Task: estimate the DFT-r2SCAN result for NdAuAs₂ in I4̄m2, no. 119 (element: Au).
Answer: mean screening shift of Au 4f7/2 -0.01 eV